Crystal	Space group	System	Method	Remark	Result
SiC on the Al/Ni-terminated (110) surface of NiAl	-	-	r2SCAN+rVV10//rev-vdW-DF2	the same calculation in rev-vdW-DF2 missed its lab check	formation energy relative to CH4(g), SiH4(g) and H2(g) 2.29 eV
CH3C(CH2)(O)C(CH)CH2/Ru(10-11)	-	-	optB88-vdW//rev-vdW-DF2	the same calculation in rev-vdW-DF2 missed its lab check	formation energy relative to CH4(g), H2O(g) and H2(g) 4.17 eV
amorphous In-Zn oxide (In:Zn = 1:1)	-	O atom (bonded to 2 In and 2 Zn; 2.63 Å from the defect) at an O vacancy (charge 0; the missing O was bonded to 4 In; nearest metals In at 1.9 Å, In at 2.1 Å, In at 2.2 Å, In at 2.4 Å and Zn at 3.5 Å)	DFT (r2SCAN)	not checked against measurements; a learned potential made the glass; it may ionize in a larger cell; with the core hole its sign may differ	initial-state O 1s core-level shift (CLS) from the mean O binding energy in the defect-free film 0.36 eV; initial-state O 1s core-level shift (CLS) from the same atom's binding energy in the pristine structure 0.24 eV
monoclinic HfO2	P21/c	Tc on Hf's site, net spin 0 μB at charge -3 and 1 μB at charge -4, in a metastable form at charge -3	DD-r2SCAN	one charge is never the lowest (negative U); a lower electronic state was found; such values missed their lab check	photoluminescence linewidth at 0 K for recombination of a conduction-band electron with the defect in charge state -3 0.50 eV
polar orthorhombic (Pca21) Hf0.5Zr0.5O2 with S on 6.25% of the anion sites	-	zero external stress, random alloy modelled by one Hf16Zr16O60S4 SQS	r2SCAN+rVV10	not checked against measurements	a-axis lattice parameter 5.326 Å; b-axis lattice constant 5.085 Å; unit-cell parameter c 5.106 Å
gas-phase reaction InMe2F → InMeF + Me	-	-	a collision-limit estimate on ωB97M(2)//PBE0-D3(BJ)	not checked against measurements	upper limit of log10 k∞ (k∞ in s⁻¹) at 200 °C -11.2; upper limit of log10 k∞ (k∞ in s⁻¹) at 300 °C -6.0; upper limit of log10 k∞ (k∞ in s⁻¹) at 400 °C -2.4
gas-phase reaction AgCl(CNMe) → AgCl + CNMe	-	CNMe: methyl isocyanide	a collision-limit estimate on ωB97M-V//PBE0-D3(BJ)	not checked against measurements	upper limit of log10 k∞ (k∞ in s⁻¹) at 200 °C 1.6; upper limit of log10 k∞ (k∞ in s⁻¹) at 300 °C 4.4; upper limit of log10 k∞ (k∞ in s⁻¹) at 400 °C 6.3
low-density non-crystalline InGaZnO4 (mass density 4.75 g/cm³)	-	Ga atom (bonded to 4 O; 3.65 Å from the defect) at an O vacancy (charge +2; the missing O was bonded to 1 In and 2 Ga; nearest metals In at 2.0 Å, Ga at 2.7 Å, Ga at 3.0 Å, Ga at 3.2 Å and Ga at 3.7 Å)	DFT (r2SCAN)	not checked against measurements; a learned potential made the glass; includes a lasting rearrangement of the glass; without the cell's charged background, about 0.2 eV higher per unit of positive charge; with the core hole its sign may differ	initial-state Ga 1s core-level shift (CLS) from the mean Ga binding energy in the defect-free film 0.24 eV; initial-state Ga 1s core-level shift (CLS) from the same atom's binding energy in the pristine structure -0.13 eV
surface reaction AlH3Cl* + TiCl3* ⟶ TiHCl3* + AlH2Cl* on the Al-terminated Al3Ti(110) slab	-	-	harmonic transition-state theory on r2SCAN+rVV10//rev-vdW-DF2	the same calculation in rev-vdW-DF2 missed its lab check on barriers; may include the slab's own magnetism; the saddle is only one stage's, and another may be higher; DFT didn't follow the whole path	log10 of the forward rate constant in s⁻¹ at 200 °C, per site at unit coverages 4.6; log10 of the forward rate constant in s⁻¹ at 300 °C, per site at unit coverages 6.0; log10 of the forward rate constant in s⁻¹ at 400 °C, per site at unit coverages 7.0
gas-phase protolysis Ru(dmpd)2 + HCOOH → Ru(HCOO)(dmpd) + Hdmpd	-	Hdmpd: 2,4-dimethyl-1,3-pentadiene, dmpd: 2,4-dimethylpentadienyl	ωB97X-D3(BJ)	-	Ru-O distance (new bond, first product) 2.13 Å; first-product Mayer bond order for the newly created Ru–O bond 0.79; q_Ru (Hirshfeld, product 1) 0.43 e; distance between the newly bonded H and C atoms in the second product 1.10 Å; Mayer bond order of the new H-C bond in the second product 0.96
Ru7B3	P63mc	r2SCAN structure	r2SCAN + spin-orbit coupling + Boltzmann transport with a constant mean free path	the same calculation in r2SCAN missed its lab check	ordinary Hall effect (OHE) coefficient in a weak a-axis magnetic field at 295 K (negative for electrons) 1.33 ×10⁻¹⁰ m³/C; RH (ordinary, B → 0, B ∥ c, T = 295 K, negative if electron-like) 4.05 ×10⁻¹⁰ m³/C; orientation-averaged normal Hall coefficient at 295 K (low field, negative for n-type conduction) 2.24 ×10⁻¹⁰ m³/C
FE Hf0.5Zr0.5O2(001) (Pca2_1) between Si-terminated CoSi2(001) plates with no voltage across them	-	8 cation planes thick, ordered alloy, fluorite-type CoSi2 strained to fit the film, abrupt single-domain model, polarization counted from cubic fluorite, with 1 O removed for each outermost cation at its top interface	PBEsol on r2SCAN+rVV10 geometries	not checked against measurements; the electrode is strained by up to 5.1%; such voltages were far off in lab checks, mostly with the wrong sign	internal bias voltage at zero displacement field (top minus bottom electron barrier height) -0.41 V
single Ir adatom on Ir(111) with the in-plane lattice compressed by 1.5% in both directions	-	-	r2SCAN+rVV10	not checked against measurements	adatom migration barrier for hopping in the most favorable direction 0.298 eV
amorphous SiO2 with 4.1 OH/nm²	-	reaction O-H* + Ru(tmm)(CO)3 → O-Ru(CO)3(tmm·H)* (Ru(tmm)(CO)3 = tricarbonyl(trimethylenemethane)ruthenium) at a full inhibitor layer of butanoic acid (bound by nPrCOOH + OH* → C4H7O2* + H2O; 3.4 per nm²), less one molecule per cell,, simulation cell cross-section 1.45 nm²	r2SCAN+rVV10	not checked against measurements; an unconfirmed saddle; one patch of a glass that a learned potential made; the slab has a lower form	transition-state energy relative to the separated reactants 0.46 eV; surface reaction barrier starting from the adsorbed state 1.08 eV; inhibitor-induced shift in transition-state energy (inhibited minus uninhibited surface, each at its best site) 0.29 eV
hexagonal aluminum nitride (AlN)	P63mc	prismatic SF lying in the (11-20) plane, displacement vector 1/2[1-101]	DFT (r2SCAN)	not checked against measurements	planar fault energy 1136 mJ/m²
β-silicon nitride	-	Os_Si center, net magnetization 1 μB (q = +1), 0 μB (q = 0)	DD-r2SCAN	such values missed their lab check	E(q = +1, Req of q = 0) − E(q = +1, Req of q = +1) 0.69 eV; dimensionless Huang–Rhys coupling constant S for the defect relaxing in charge state +1 from its charge 0 geometry 15; effective phonon energy at charge +1, +1/0 configuration coordinate 36 meV; E(q = 0, Req of q = +1) − E(q = 0, Req of q = 0) 0.72 eV; dimensionless Huang–Rhys coupling constant S for the defect relaxing in charge state 0 from its charge +1 geometry 15; effective phonon energy at charge 0, +1/0 configuration coordinate 38 meV
unsupported 6-cation-layer (001) slab cleaved from ferroelectric o-Hf0.5Zr0.5O2 (Pca21)	-	polar axis c, Hf and Zr in alternate planes, 1×2 cell, with 2 × (OH⁻ added on the positive face and H⁺ added on the negative face), doped with 1 La for Hf and 1 interstitial H per 53 Å² cell, dopants in the outermost cation layer at the polarization's positive face	r2SCAN on r2SCAN+rVV10 geometries	not checked against measurements; sensitive to the arrangement of H	change in vacuum-level discontinuity on dopant incorporation (surface with positive polarization charge minus surface with negative polarization charge) -0.54 eV
gas-phase ion-pair formation e⁻ + YMe → Y⁺ + CH3⁻ + e⁻	-	-	B2GP-PLYP-D3(BJ)//ωB97X-D3(BJ)	not checked against measurements; a ground state's spin is unsure	thermochemical onset at 0 K 9.02 eV
an antiparallel bilayer of SnS2 in AbC AcB stacking	-	at -4% biaxial strain, sites lettered from the bottom, anions in capitals	HSE06-D3(BJ) on r2SCAN+rVV10 geometries	not checked against measurements	electrostatic potential jump from the vacuum below to the vacuum above -2.4 mV
bare α-Al2O3(0001)	-	C atom (bonded to 3 H and Al, and to Al of the surface; one of 2 alike) of intact adsorbed AlMe2(OiPr), coverage 0.73 per nm²	r2SCAN ΔSCF on r2SCAN+rVV10 geometries	its lab check passed, but had no case like this; at best metastable, as a reacted form is lower	C 1s XPS binding energy referred to the vacuum level of the surface before adsorption and calibrated to a single measured peak 289.51 eV
free pair of neutral boron and phosphorus atoms	-	vs. Ecm, classical scattering on the repulsive part of V(r), lowest state found	scalar-relativistic PBE0	not checked against measurements	momentum-transfer cross section at 100 eV 1.77 Å²; momentum-transfer cross section at 300 eV 0.859 Å²; momentum-transfer cross section at 1000 eV 0.348 Å²; momentum-transfer cross section at 3000 eV 0.122 Å²
V_O with 2 added H near the m-HfO2(001)/a-SiO2 interface	-	distance to interface 1 = 1.5 Å, in m-HfO2	DFT (r2SCAN)	one site in one model; the same calculation in HSE06 missed its lab check	Fermi level above the monoclinic HfO2 VBM at which charge states +2 and 0 have equal formation energy 2.93 eV; Fermi level above the monoclinic HfO2 VBM at which charge states 0 and -1 have equal formation energy 4.34 eV
decomposition of chemisorbed or physisorbed CH3CCHC to surface-bound CH2CCHC and H on Co/Si-terminated CoSi(100)	-	-	r2SCAN+rVV10//rev-vdW-DF2	the same calculation in rev-vdW-DF2 missed its lab check; the slab's lower magnetic state isn't used	energy barrier for the surface reaction from the adsorbed initial state 0.79 eV
wurtzite Al0.75Sc0.25N with La on 8.33% of the cation sites	-	(0001) film at 0% biaxial strain, one quasi-random Al32Sc12La4N48 cell	DFT (PBEsol)	not checked against measurements	c-axis longitudinal acoustic velocity with piezoelectric stiffening 8.16 km s⁻¹